Computed values

When LaFeO3 (R-3c) (AFM ↑↓↑↓) is calculated with PBEsol+SOC, the net moment is 0.00 μB/atom. Measurements on LaFeO3 (orthorhombic perovskite, Pnma) find a saturation moment per atom of 0.0088 μB (single crystal, in a saturating field, weak ferromagnetic moment of canted antiferromagnet). We ran OFR2 on MnPt3 (P4/mmm) (remark: not the ground state) and found that its net moment is 0.99 μB/atom. In the lab, MnPt3 (Cu3Au type, Pm-3m) shows a saturation moment per atom of 1.01 μB (0 K, ordered state). When CoAuAgIn (I-4m2) (at 6 GPa) is calculated with DFT-LDA, the net moment is 0.00 μB/atom. When NiRuF6 (P312) (uniaxial strain ε = -3% along [1-100]) is calculated with DFT (r2SCAN), the net moment is 0.50 μB/atom.